DFT results

Task: estimate the PBEsol ΔSCF on r2SCAN+rVV10 geometries result for a surface Rh atom (bonded to 9 Rh, and to 2 C of the adsorbate; 0.1 Å above the adsorbate-free surface's top heavy atom) beside intact adsorbed C2H2 on pristine Rh(111) (adsorbed at a surface density of 1.01 × 10¹⁴ per cm²).
Answer: Rh 3d5/2 core-electron binding energy (CEBE) from E$_{F}$ on a scale anchored to one measured line 307.17 eV and Rh 3d5/2 core-level shift with respect to the substrate line -0.05 eV